Simulation summary

We ran r²SCAN with semicore states on a Ga atom (bonded to 4 O at 1.79 to 1.86 Å) in amorphous 1:1:4 indium-gallium-zinc oxide (defect-free, quenched sample 5) (remark: such values missed their lab check; a learned potential made the glass) and found that its C_Q(⁷¹Ga) is -15.9 MHz.